Computed values

formula & space group & system & method & remark & result & experiment \\
\hline
Pd₄YP₂ & P4₂/mnm & - & r2SCAN meta-GGA & - & density of states within about 0.4 eV of the Fermi level 0.563 states/eV per atom & - \\
Ti2Rh & I4/mmm & W substituting for Rh, 1 in 9 & DFT (PBEsol) & - & substitution energy 2.1 eV & - \\
Ga₂Ru₂La₂C & - & thin film exposing the (100) face, about 13 Å thick (on the ordered crystal's own axes) & r2SCAN meta-GGA & - & work function 3.6 eV & - \\
HfO₂ & P4₂/nmc & Co-on-Hf substitution (Co_Hf), 25% Co & MGGAC & - & net spin moment of the cell 5.005 μB; largest spin moment on one atom 3.347 μB & - \\
rock-salt MgO & - & Ga-on-Mg substitution (Ga_Mg), 6.25% Ga & LDA+SOC & doubtful: the moment doesn't fit the electron count, so bands are partly filled on this k-mesh & calculated widest gap near the Fermi level 3.355 eV; calculated gap between filled and empty levels 0.000 eV & undoped MgO (Fm-3m): band gap = 7.8 eV (direct) \\
Mn₂LuC₂ & Fddd & - & HSE12s & - & volume 11 Å³/atom & - \\
Cd₅MgTe₆ & R3 & neutral interstitial Te (Teᵢ), 24-atom cell, from the pure elements & MACE-MPA-0 (machine-learned potential) & - & defect formation energy 1.4 eV & - \\
PdSeO₃ & - & neutral missing Pd atom (v_Pd) in a sheet, 40-atom cell & MS-PBEl & - & net spin moment of the cell 2 μB; largest spin moment on one atom 0.341 μB & - \\
W₂TaS₆ & Cm & isolated sheet, 1 layer & r²SCAN+D3(BJ) & - & work function 5.8 eV & - \\
Zn₃Ag₄ & P6/mmm & - & PET-MAD-S 1.6 (machine-learned potential) & - & bulk modulus 82 GPa & - \\
fluorite-type Al₂Au & - & Pt-on-Al substitution (Pt_Al), 1 in 16 & SCAN & - & density of states within about 0.4 eV of the Fermi level 0.334 states/eV per atom & - \\
CdLaCsTe₃ & Cmcm & neutral missing La atom (v_La), 36-atom cell & rSCAN & - & net spin moment of the cell 1 μB; largest spin moment on one atom 0.116 μB & - \\
Sr2Au6Ga3 & R-3c & Cd substituting for Ga, 1 in 12 & r2SCAN meta-GGA & - & density of states within about 0.4 eV of the Fermi level 0.325 states/eV per atom & - \\
Ga₃AlIn₆P₁₀ & C2 & - & DFT-LDA & - & hole mass (harmonic mean over directions) 0.155 m_e & - \\
AgTl2VCl6 & - & (10-10) film, about 12 Å thick (on the ordered crystal's own axes), with F for the outermost Cl & HSE06 hybrid DFT & doubtful & calculated band gap 3.1 eV & - \\
Pb₆STe₂Se₃ & C2/m & - & HSE06 hybrid DFT & - & energy of formation -0.5 eV/atom & - \\
TeSe₂ & R3̄m & isolated sheet, 5 layers & HSE06+D3 & - & mean distance to the nearest neighbour 2.791 Å; height between the outermost atoms 28.15 Å; mean spacing of the layers 6.218 Å & - \\
InCo₂Nb₂ & P4/mbm & (101) surface plane, 5.6 Å film & MACE-MPA-0 (machine-learned potential) & - & surface energy 1.9 J/m2 & - \\
Mg14GaSn & P-6m2 & neutral Sn-on-Mg antisite (next to 1 Ga, 10 Mg and 1 Sn), 32-atom cell & SG4 & - & density of states within about 0.4 eV of the Fermi level 0.413 states/eV per atom & - \\
Tb₂O₃ & P3̄m1 & (0001) surface plane, 5.8 Å film & DFT (PBEsol) & - & net moment 2.4 μB/atom & - \\
Fe8Al7Pt & I4/mmm & close pair & MACE-MPA-0 (machine-learned potential) & doubtful: the cells may differ in a second way, such as a distortion that only some of them made, so their differences needn't come from the stated change & interaction energy of the pair (negative for attraction) -0.784 eV & - \\
HfGa2-type Al₂Ti & - & Ag-on-Ti substitution (Ag_Ti), 1 in 8 & r²SCAN+SOC & doubtful: it includes the strain energy of another functional's geometry & substitution energy 1.8 eV & - \\
Zn₂Si₂PSb₂As & C2 & - & r2SCAN meta-GGA & - & mean electron mass 0.15 m_e & - \\
Cu₅Co₆Ru₃ & P3m1 & - & DFT-LDA & doubtful & density of states within about 0.4 eV of the Fermi level 1.032 states/eV per atom; spin polarisation near the Fermi level -18.83 %; largest spin moment on one atom 1.534 μB & - \\